{"formula": "CaY2Te4", "sg": "No. 166", "case": "element: Te", "xc": "r2SCAN+rVV10", "Te vacancy formation energy E_vac at the surface [eV]": 3.71}
{"formula": "Mg9Zn2O10(OH)F", "sg": "P21/m", "xc": "r2SCAN+rVV10, averaged at 300 K", "⟨mh*⟩ [m_0]": 11.08}
{"formula": "LaBiO3", "sg": "No. 215", "xc": "r2SCAN+U", "calculated density [g/cm^3]": 7.17, "energy above the lowest-energy combination of other phases [meV atom⁻¹]": 15}
{"formula": "Ti4Al2Te", "sg": "No. 129", "xc": "DFT (r2SCAN)", "V/N [Å^3/atom]": 17.3}
{"formula": "BaH2S4", "sg": "P21", "xc": "rev-vdW-DF2", "V/N [Å^3/atom]": 20.7}
{"formula": "KMn2F5", "sg": "No. 65", "xc": "r2SCAN+U", "rigidity modulus [GPa]": 22, "Young's modulus (Y) [GPa]": 59}
{"formula": "CrB-type VB", "sg": "Cmcm", "case": "dilute Ru solute", "xc": "DFT (r2SCAN)", "heat of solution of ruthenium on the vanadium sublattice [eV]": 0.19, "V-site substitutional solution enthalpy of Ru at solute saturation [eV]": 0.28, "change in supercell volume on replacing one vanadium atom with ruthenium [Å^3]": 1.1, "Ru–vacancy binding energy for Ru on the V site [eV]": 0.83}
{"formula": "MgB12H12", "sg": "No. 146", "xc": "DFT (r2SCAN)", "magnetic moment per atom [Bohr magnetons per atom]": 0.00}
{"formula": "Cu3Au-type Pt3Sn", "case": "rich: Pt", "xc": "DFT (r2SCAN)", "surface energy of the most stable face and termination under the most Pt-rich conditions [J m⁻²]": 1.38, "work function ϕ (energetically favoured facet and termination, most platinum-rich conditions) [eV]": 5.21}
{"formula": "FeCu2Al2(110) surface", "sg": "No. 139", "case": "nonmagnetic calculation", "xc": "DFT (r2SCAN)", "work function φ [eV]": 4.79}
{"formula": "MgCd3Te4", "sg": "No. 121", "xc": "hybrid DFT (HSE06)", "calculated lowest direct bandgap [eV]": 1.95}
{"formula": "HfTaMoC3", "sg": "No. 63", "xc": "DFT (r2SCAN)", "magnetic moment per atom [Bohr magnetons per atom]": 0.00}
{"formula": "Zr2Pd2N(01-11) surface", "sg": "No. 164", "xc": "DFT (r2SCAN)", "work function φ [eV]": 3.61}
{"formula": "Ba2PtGaO2", "sg": "No. 129", "xc": "DFT (r2SCAN)", "magnetic moment per atom [Bohr magnetons per atom]": 0.00}
{"formula": "CdIn4As4Te", "sg": "P-3m1", "case": "(0001) surface", "xc": "r2SCAN+rVV10", "work function φ [eV]": 6.22}
{"formula": "Bi4GeTe4(10-11) surface", "sg": "No. 164", "xc": "r2SCAN+D4", "work function φ [eV]": 4.36}
{"formula": "o-MgB12C2", "xc": "G0W0@r2SCAN", "calculated G0W0 band gap [eV]": 3.18}
{"formula": "Zn4TiW3O12", "sg": "No. 8", "xc": "DFT (r2SCAN)", "rigidity modulus [GPa]": 70, "Young's modulus (Y) [GPa]": 186}
{"formula": "MgCd2ZnO4", "sg": "No. 74", "xc": "DFT (r2SCAN)", "calculated density [g/cm^3]": 6.98, "energy above the lowest-energy combination of other phases [meV atom⁻¹]": 77, "atomisation energy per atom [eV per atom]": 3.79}
{"formula": "V14Mo14O76Te", "sg": "No. 1", "xc": "hybrid DFT (HSE06)", "calculated bandgap [eV]": 1.49}
{"formula": "LiSr2Mg2GaN4", "sg": "No. 12", "xc": "a fit to the RPA's screening (on r2SCAN's bands)", "reciprocal screening length [Å⁻¹]": 1.32}
{"formula": "Y7Cu16TaO32", "sg": "No. 1", "xc": "r2SCAN+U", "B0 [GPa]": 148}
{"formula": "Cs2SiP2", "sg": "Ibam", "xc": "hybrid DFT (HSE06)", "calculated lowest direct bandgap [eV]": 2.36}
{"formula": "TiW3C4", "sg": "R3m", "case": "(01-18) surface", "xc": "DFT (r2SCAN)", "γ_surf [J m⁻²]": 3.40}